Within HSE, rhombohedral K3Tl3HgBr8 (R-3m, #166) is found to have a calculated direct band gap of 3.25 eV, a calculated fundamental gap including spin–orbit effects of 2.96 eV and a calculated spin-orbit-corrected direct band-gap energy of 3.22 eV.
Within HSE, Lu2MgSe4 (Fd-3m) is found to have a calculated direct band gap of 2.27 eV, a calculated fundamental gap including spin–orbit effects of 2.10 eV and a calculated spin-orbit-corrected direct band-gap energy of 2.10 eV.
monoclinic Pu2Br3Cl (C2/m, #12) was studied in r2SCAN+U, where its calculated direct band gap equals 0.57 eV and its calculated fundamental gap including spin–orbit effects equals 0.17 eV.
orthorhombic MnGa2MoO8 (Cmmm, #65) was studied in HSE, where its calculated direct band gap equals 1.85 eV.